Calculated properties

| formula | symmetry | case | functional | remark | lattice heat conductivity for 1 × 10¹⁷ defects per cubic centimetre at 300 K [W/(m K)] | κ_lat(300 K) at a defect concentration of 1×10¹⁸ cm⁻³ [W/(m K)] | κph (T = 300 K, n_def = 1 × 10¹⁹ cm⁻³) [W/(m K)] | lattice thermal conductivity κL (300 K, 1e20 defects/cm³) [W/(m K)] | lattice part of the thermal conductivity at 300 K with 1 × 10²¹ defects per cm³ [W/(m K)] |
|---|---|---|---|---|---|---|---|---|---|
| alpha-Al2O3 | R-3c | Si on Al's site, charge -1, no free-carrier scattering, averaged over directions | r2SCAN + T-matrix and Boltzmann transport | this method missed its lab check on dopants that give free carriers; the defect's scattering is probably a little low | 39.5 | 39.3 | 37.6 | 28.4 | 13.8 |